| formula | space group | system | method | remark | result |
|---|---|---|---|---|---|
| titanium palladium nitride Ti₂PdN | R3̄m, no. 166 | - | PBEsol | - | near-Fermi-level density of states (DOS, window half-width ≈ 0.2 eV) 0.594 states/eV per atom; average v_F 3.121 10⁵ m/s; modulus of rigidity (Hill average) 86.62 GPa; E_Hill 227.6 GPa; elastic constant C11 359.8 GPa; elastic constant C12 121.7 GPa |
| V-Mo compound V₃Mo₄ | I4/mmm, no. 139 | - | r2SCAN | - | near-Fermi-level density of states (DOS, window half-width ≈ 0.2 eV) 0.566 states/eV per atom |
| Pt2AgZn2 | P4/mbm | (100) surface, 3.7 Å film | SCAN+rVV10 | - | near-Fermi-level density of states (DOS, window half-width ≈ 0.2 eV) 0.357 states/eV per atom |
| Ca-Ag-Zn compound Ca₅Ag₄Zn | - | (101)-oriented slab, ~7 Å thick ({510} of the parent cubic lattice), outermost Ag replaced by Au | rev-vdW-DF2 | - | near-Fermi-level density of states (DOS, window half-width ≈ 0.2 eV) 0.606 states/eV per atom |
| Co-In-Al compound Co₅InAl₄ | P4/mmm, no. 123 | - | optPBE-vdW | - | near-Fermi-level density of states (DOS, window half-width ≈ 0.2 eV) 0.439 states/eV per atom |
| Ru-Co-Al compound Ru₂CoAl₃ | P3̄m1, no. 164 | (101̄0) face, 10.8 Å thick | r2SCAN | - | near-Fermi-level density of states (DOS, window half-width ≈ 0.2 eV) 0.683 states/eV per atom |
| zirconium tin nitride Zr₃SnN | Cmcm, no. 63 | (100) face, 6.9 Å thick | vdW-DF2 | - | near-Fermi-level density of states (DOS, window half-width ≈ 0.2 eV) 0.894 states/eV per atom |
| strontium tin antimonide Sr₂SnSb₂ | P4/mbm, no. 127 | - | MS-B86bl | doubtful | near-Fermi-level density of states (DOS, window half-width ≈ 0.2 eV) 0.541 states/eV per atom |
| zirconium tantalum selenide Zr₂TaSe₆ | C2/m, no. 12 | 2D sheet, 1L nanosheet | rVV10 | - | near-Fermi-level density of states (DOS, window half-width ≈ 0.2 eV) 0.369 states/eV per atom |
| Ni-Au-Zn compound Ni₂AuZn | - | (100)-oriented slab, ca. 8 Å thick, in the ordered crystal's own setting, outermost Au sites occupied by Ag | PBEsol | doubtful: the cells may differ in a second way, such as a distortion that only some of them made, so their differences needn't come from the stated change | near-Fermi-level density of states (DOS, window half-width ≈ 0.2 eV) 1.026 states/eV per atom; DOS spin polarization near E_F -29.33 %; maximum spin magnetic moment on a single atom 0.177 μB |
| HfTaCN | P3m1 | (11-20) surface, 7.7 Å film | r²SCAN+D3(BJ) | - | near-Fermi-level density of states (DOS, window half-width ≈ 0.2 eV) 0.448 states/eV per atom |
| lanthanum aluminum telluride La₆AlTe₂ | P6̄2m, no. 189 | (101̄0) face, 14.9 Å thick | HISS | - | near-Fermi-level density of states (DOS, window half-width ≈ 0.2 eV) 0.928 states/eV per atom |
| MgCoAs | Pnma | (010) surface, 9.8 Å film | PBEsol | - | near-Fermi-level density of states (DOS, window half-width ≈ 0.2 eV) 0.650 states/eV per atom |
| Ru-Rh-Al compound Ru₂RhAl₃ | P3̄m1, no. 164 | - | HSE12s | - | near-Fermi-level density of states (DOS, window half-width ≈ 0.2 eV) 0.270 states/eV per atom |
| URh2Ge2 | P4/nmm | (100) surface, 6.2 Å film | r²SCAN+SOC | not the ground state | near-Fermi-level density of states (DOS, window half-width ≈ 0.2 eV) 0.845 states/eV per atom; maximum spin magnetic moment on a single atom 2.564 μB; largest absolute orbital contribution to an atom's magnetic moment 1.371 μB |
| BaAuIn2Si | I4mm | - | r²SCAN+SOC | - | near-Fermi-level density of states (DOS, window half-width ≈ 0.2 eV) 0.309 states/eV per atom |